- 4H-SiC in P63mc, Ga on Si's site next to interstitial F, 4H polytype, charge 0, on the Si site with 4 C at 1.89 to 1.90 Å, atom: F with 1 C at 1.47 Å and 1 Ga at 1.83 Å, part of the defect: r2SCAN net Bader charge on F in the ground state -0.72 e
- CH3CH(CH3)OH* → CH3CH(CH3)O* + H* on Mo(110) precovered with 10.7 F/nm², 1.12 nm² of surface per periodic cell: harmonic transition-state theory on optB88-vdW//rev-vdW-DF2 (remark: the same calculation in rev-vdW-DF2 missed its lab check on clean surfaces' barriers; the layer has a lower arrangement that the search missed; the barrier may be too high, as the path starts above the reactants' lowest state; any barrier to entering the layer is left out; may be too fast, as any rise to the separated fragments isn't counted) log10(sr) at 300 °C, with sr the reactive sticking coefficient without blocking by the layer 0.0
- H-passivated Si(100)-2×1 (one H on every dimer atom) after H-to-I exchange at an areal density of 1.7 nm⁻², recoil ejection of I from the surface, outermost I coordinated to 1 Si of the surface, one run after a 4.348 eV kick straight out along the normal, lateral cell area 1.18 nm², 0 K: r2SCAN molecular dynamics rise in potential energy 20.59 fs into the simulation 0.56 eV, rise in potential energy 42.59 fs into the simulation 1.33 eV, rise in potential energy 71.19 fs into the simulation 2.28 eV, rise in potential energy 104.19 fs into the simulation 3.03 eV, rise in potential energy 150.39 fs into the simulation 3.30 eV
- NO on Ir(111) in the presence of preadsorbed EtCp (1.9 ligands/nm²), 1.61 nm² of surface per periodic cell: optB88-vdW//rev-vdW-DF2 (remark: the same calculation in rev-vdW-DF2 missed its lab check on clean surfaces; the layer rearranges into a lower form than its reference) adsorption energy (negative values indicate binding) -2.25 eV
- a-In–Ga–Zn–O with cation ratio In:Ga:Zn = 1:1:2, O atom (bonded to 2 In and 1 Ga; to 2 In, 1 Ga and 1 Zn without the defect; 2.61 Å from the defect) at an O vacancy holding one H (charge -1; as H on metal; the missing O was bonded to 1 In, 1 Ga and 2 Zn; nearest metals In at 2.0 Å, Zn at 2.0 Å, Zn at 2.1 Å, Ga at 2.2 Å and Zn at 3.4 Å): r2SCAN (remark: such values missed their lab check; a learned potential made the glass; metals trap two of the electrons, and in HSE06 such forms are almost never as stable as charge +1) C_Q(¹⁷O) 4.26 MHz, quadrupole asymmetry parameter η 0.38
- RP-phase Sr5Zr4O13, orthorhombic Cmc2_1, stress-free, axes of the undistorted Ruddlesden-Popper cell, a ≤ b: PBEsol (remark: not checked against measurements) mean Zr polar displacement along the a axis 0.011 Å, mean Zr polar displacement along the b axis 0.011 Å, c component of the average Zr polar displacement 0.000 Å
- elementary reaction SiH2Cl2* → SiH2Cl* + Cl* on Si-terminated WSi2(112) (tetragonal phase) at a preadsorbed Si coverage of 14.5 nm⁻², 1.24 nm² of surface per periodic cell: harmonic transition-state theory on optB88-vdW//rev-vdW-DF2 (remark: the same calculation in rev-vdW-DF2 missed its lab check on clean surfaces' barriers; the surface itself rearranges; the layer rearranges into a lower form than its reference; an adsorbed state may be short-lived; the search may have missed a lower arrangement of the layer) log10 of the forward rate coefficient in s⁻¹ at 200 °C 5.9, log10 of the forward rate coefficient in s⁻¹ at 300 °C 7.0, log10 of the forward rate coefficient in s⁻¹ at 400 °C 7.7
- SiGe (F-43m) with Zn on 1.56% of the Si sites (3.7×10²⁰ cm⁻³), ordered alloy, periodic array of neutral dopants, at the undoped r2SCAN lattice, no spin-orbit coupling: LAK on r2SCAN geometries (remark: not checked against measurements) position of the L conduction-band minimum relative to Ec before doping 0.451 eV, doping shift ΔEL − ΔEc of the CB valley at L relative to the band edge -0.007 eV
- lone chlorine adatom on monolayer MoSe2: rev-vdW-DF2 (remark: not checked against measurements) ΔE_ads from the free atom (negative = exothermic) -1.150 eV
- Ge in Fd-3m, interstitial Cu at the 90° Shockley partial, Burgers vector 1/6⟨112⟩, line along ⟨110⟩, glide plane (111), core structure: glide set, with the single-period reconstruction, one defect per 16.1 Å of line: HSE06 on r2SCAN geometries (remark: the same calculation in r2SCAN missed its lab check in Si; the clean core has a lower form, which was corrected for; an electronic state is unsure) binding energy to the dislocation (positive = attractive) at a Fermi level 0.04 eV above the VBM 0.49 eV, binding energy to the dislocation (positive = attractive) at a Fermi level 0.61 eV above the VBM 1.11 eV
- non-crystalline InGaZnO4 formed by cooling at 3 kelvin per picosecond, Zn atom (bonded to 4 O; to 5 O without the defect; 2.64 Å from the defect) at an O vacancy (charge +2; the missing O was bonded to 2 In and 1 Ga; nearest metals Ga at 2.3 Å, In at 2.5 Å, Zn at 2.6 Å, In at 2.9 Å and Zn at 3.2 Å): r2SCAN (remark: such values missed their lab check; a learned potential made the glass; includes a lasting rearrangement of the glass) C_Q(⁶⁷Zn) 35.9 MHz, quadrupole asymmetry parameter η 0.33
- H3PO4-induced splitting of Si(OH)3-OSiH3 (SiO2 model cluster) at its Si–O bond under aqueous conditions, 4 extra explicit H2O, [etchant] = 1 M, associative alternative to the lowest pathway found: PBE0-D3(BJ)/SMD//B3LYP-D4 (remark: this method missed its lab check) effective activation Gibbs energy at 25 °C (maximum rise above the lowest preceding minimum, reactants included) 75.6 kJ mol⁻¹
- clean (110) surface of RuAl, Ni atom (bonded to 4 C, and to 2 Al and 2 Ru of the surface) of intact adsorbed NiCp2, surface coverage 1.00 nm⁻²: r2SCAN on r2SCAN+rVV10 geometries (remark: partly dissociated, with a bond stretched by over 18%) net Bader charge of the nickel atom in the ground state -0.22 e, Ni Bader charge (core-hole state, incl. hole charge) 0.02 e, core-hole-induced increase in the adsorbate's Bader electron count (overestimates CT) 0.76
- gaseous Al(O)H, name: hydridooxoaluminium: binary-encounter-Bethe (BEB) theory on G0W0 levels//ωB97X-D3(BJ) (remark: not checked against measurements) electron energy at the peak of the ionisation cross section 68 eV
- amorphous Ga-Zn mixed oxide with a molar Ga-to-Zn ratio of 1:1, O atom (bonded to 1 Ga and 2 Zn; 3.81 Å from the defect) at an O vacancy holding one H (charge +1; as H on metal; the missing O was bonded to 2 Ga and 1 Zn; nearest metals Ga at 1.5 Å, Ga at 2.1 Å, Zn at 2.3 Å, Ga at 3.3 Å and Ga at 3.4 Å): r2SCAN (remark: not checked against measurements; a learned potential made the glass; without the cell's charged background, about 0.2 eV higher per unit of positive charge; with the core hole its sign may differ) initial-state O 1s binding energy relative to the average for oxygen in the defect-free film -0.51 eV, O 1s BE shift (initial state only, same atom, defective minus pristine) 0.00 eV
- Re in P63/mmc, hexagonal, substitutional gallium (GaRe): RPBE on r2SCAN geometries (remark: not checked against measurements) dissolution energy of Ga, referenced to bulk Ga 0.43 eV
- the reaction Al(CH3)2Cl* → Al(CH3)2* + Cl* on Al-terminated Al3Ti(110) precovered with 8.6 CH3 per nm², 1.4 nm² cell: r2SCAN+rVV10//rev-vdW-DF2 (remark: the same calculation in rev-vdW-DF2 missed its lab check on clean surfaces' barriers; the layer has a lower arrangement that the search missed; the saddle has no imaginary mode on a rigid slab; the surface itself rearranges; the layer rearranges into a lower form than its reference; the layer is metastable; a reactant or product has no intact minimum; the clean surface's value is doubtful) transition-state energy relative to that on the clean surface, both referenced to the gas phase 3.41 eV
- N on O's site near the interface of amorphous Al2O3 on amorphous InGa3Zn2O8, 5.2 Å into the amorphous Al2O3 from interface 1, at a site bonded to 4 Al: TASK (remark: one site in one model; the same calculation in HSE06 missed its lab check) (0/-1) charge transition level above the VBM of amorphous InGa3Zn2O8 1.47 eV
- shorted Hf0.5Zr0.5O2-based FeCAP (Pca21 phase, (001) orientation) with CoSi2(001) electrodes terminated by silicon, 8 cation planes thick, ordered alloy, fluorite-type CoSi2 strained to fit the film, abrupt single-domain model, polarization counted from cubic fluorite, with 1/2 O removed and 1/2 F added for each outermost cation at its top interface, polarized toward the top interface: LDA on r2SCAN+rVV10 geometries (remark: not checked against measurements; the electrode is strained by up to 5.1%; includes any change in the interface's reconstruction) energy change from the stoichiometric interface (relative to O2 and F2 at 0 K, uncorrected) 0.47 eV per O replaced
- Ta in Im-3m, cubic, yttrium diffusing by the vacancy mechanism, Ta-site substitutional–vacancy pair, vacancy also on the Ta site: PBEsol on r2SCAN geometries (remark: not checked against measurements) 3D migration barrier 1.07 eV, highest saddle-point energy for solute jumps, relative to the most stable solute–vacancy pair 0.19 eV
- N penetration into C49-TiSi2 through its Si-terminated (021) surface, axes a < c < b, 1.2 N atoms/nm², from its most stable site on the surface to that up to 2.37 Å deep: BEEF-vdW on rescaled rev-vdW-DF2 geometries (remark: not checked against measurements; the real surface would probably be partly covered by its own adatoms) overall energy barrier without zero-point correction 2.59 eV
- clean, distorted cubic TaN(100) surface, Ta atom (bonded to 5 Cl, and to N and 2 Ta of the surface) of intact adsorbed TaCl5, surface coverage 0.65 nm⁻²: PBEsol ΔSCF on r2SCAN+rVV10 geometries (remark: not checked against measurements; the thin slab distorts; the surface is metastable, as it has a lower form; the slab is probably too thin, so it may be 0.4 eV off; less sure for a transition metal in a compound) XPS chemical shift of Ta 4f7/2 vs. Ta bonded to 5 Cl in TaCl5(g) (adsorbate-free surface work function added) -6.18 eV
- a-In–Ga–Zn–O with cation ratio In:Ga:Zn = 2:1:3, O atom (bonded to 1 In, 1 Ga and 2 Zn; 3.08 Å from the defect) at an O vacancy (charge +2; the missing O was bonded to 2 In and 1 Zn; nearest metals Zn at 2.3 Å, In at 2.3 Å, In at 2.8 Å, In at 3.1 Å and In at 3.2 Å): LAK on r2SCAN geometries (remark: such values missed their lab check; a learned potential made the glass) C_Q(¹⁷O) 2.38 MHz
- a-In–Ga–Zn–O with cation ratio In:Ga:Zn = 1:2:1, O atom (bonded to 1 In and 2 Ga; 3.20 Å from the defect) at an O vacancy (charge +2; the missing O was bonded to 1 In, 1 Ga and 1 Zn; nearest metals Zn at 2.5 Å, In at 2.8 Å, Ga at 2.9 Å, Ga at 3.2 Å and Zn at 3.3 Å): r2SCAN (remark: not checked against measurements; a learned potential made the glass; without the cell's charged background, about 0.2 eV higher per unit of positive charge; with the core hole its sign may differ) initial-state O 1s binding energy relative to the average for oxygen in the defect-free film 0.87 eV, O 1s BE shift (initial state only, same atom, defective minus pristine) 0.41 eV
- amorphous-phase In2O3, hydroxyl's H at interstitial H (charge +1): LAK on r2SCAN geometries (remark: such values missed their lab check, which had only other elements; a learned potential made the glass; some sites aren't minima in HSE06; some sites include a lasting rearrangement of the glass) magnitude of the ²H NQCC C_Q, 29-site average 0.236 MHz, smallest ²H NMR quadrupolar coupling magnitude C_Q in a set of 29 sites 0.101 MHz, highest absolute value of C_Q(²H) across 29 sites 0.299 MHz, ²H C_Q magnitude std. dev. (1σ, 29 sites) 0.048 MHz, average absolute quadrupolar coupling constant C_Q of H-2, 6 sites with its O bonded to 2 In 0.231 MHz, average absolute quadrupolar coupling constant C_Q of H-2, 22 sites with its O bonded to 3 In 0.236 MHz
- thermal ALD of Rh on Rh(211) from [RhCl(CO)2]2, then CH3OH, doses: 10 Pa for 2 s then 100 Pa for 10 s, with 5 s purges: a mean-field microkinetic model on optB88-vdW//rev-vdW-DF2 (worse than guessing on published processes) (remark: this model missed its lab check; every site acts as a step edge in the model; the model has no sink for the precursor's carbon, so any that stays limits growth; unlimited, CVD-like growth from an endless supply of gas; growth may be false, as it's under a layer whose volatility is assumed) net GPC (Rh, 200 °C) 0.45 atoms/nm², net GPC (Rh, 300 °C) 70 atoms/nm²
- alpha-MoO3 in Pnma, Se on O's site, on the 4c site with 1 Mo neighbours at a mean 1.67 Å, in the growth that favours it most, with chemical potentials relative to the elements of 0 eV for Se and -1.59 eV for O: r2SCAN+rVV10 with HSE06 band edges (remark: an unsure finite-size correction; a lower state may be missing; not checked against measurements) E_form at the VBM (q = +6) -8.11 eV
- SiCl dissociation step on Co/Si-terminated CoSi2(110) (SiCl(a) → Cl(a) + Si(a)): optB88-vdW//rev-vdW-DF2 (remark: not checked against measurements) reaction energy for separately adsorbed reactants and products 0.31 eV
- one Zn adatom on pseudomorphic 2 ML Zn/Cu(100): r2SCAN+rVV10 (remark: not checked against measurements; a lower route may have been missed; the adatom is metastable, as it's lower once it enters or rearranges the surface; it may sink or react before it hops; the adatom is partly embedded, or the surface buckles under it; the added element's arrangement is assumed) activation energy for adatom exchange with a surface atom 0.218 eV
- a shorted capacitor of polar (Pca21) HfO2 (001) between W(110) electrodes, 8 cation planes thick, bcc W strained to fit the film, abrupt single-domain model, polarization counted from cubic fluorite, with 1/2 O removed for each outermost cation at its top interface, polarized away from the top interface: LDA on r2SCAN+rVV10 geometries (remark: not checked against measurements; includes any change in the interface's reconstruction) ΔE vs. stoichiometric interface (ref. O2, 0 K, no correction) 4.67 eV per O removed
- hydroxylated anatase TiO2(001) at a terminal OH coverage of 4.7 nm⁻², F atom (bonded to Hf) of intact adsorbed HfF4, surface coverage 0.78 nm⁻²: HSE06 ΔSCF on r2SCAN+rVV10 geometries (remark: its lab check passed, but had no case like this; the real surface's full reconstruction is left out) binding energy Eb of the fluorine 1s level with respect to the vacuum level of the surface without adsorbates (calibrated to one measured line) 689.69 eV
- GaP in F-43m, cubic, recoiling P atom, single 15.7 eV recoil along [1 0.08 0.09] in a 144-atom cell at 0 K, 4-fold Ga coordination, launched 55° from the vector to a bonded neighbour, initial line of flight passing 1.4 Å from the Ga atom 4.3 Å ahead: r2SCAN molecular dynamics recoil atom kinetic energy after 3.43 fs 14.99 eV, recoil atom kinetic energy after 5.78 fs 13.83 eV, recoil atom kinetic energy after 8.23 fs 12.35 eV, recoil atom kinetic energy after 12.21 fs 10.13 eV, recoil atom kinetic energy after 18.13 fs 8.18 eV, recoil atom kinetic energy after 26.27 fs 7.02 eV